DFT results

According to HSE06 on r2SCAN geometries, an O atom (bonded to 1 Ga and 3 Zn; to 1 Ga and 2 Zn without the defect; 3.71 Å from the defect) at an O vacancy holding one H (charge -1; as H on metal; the missing O was bonded to 1 Ga and 2 Zn; nearest metals Ga at 1.6 Å, Zn at 2.4 Å, Zn at 2.8 Å, Zn at 3.3 Å and Ga at 3.3 Å) in amorphous InGaZnO4 with a low mass density of 5.53 g cm⁻³ (remark: such values missed their lab check; a learned potential made the glass; metals trap two of the electrons, and in HSE06 such forms are almost never as stable as charge +1) has a quadrupole coupling C_Q of ¹⁷O of 3.93 MHz.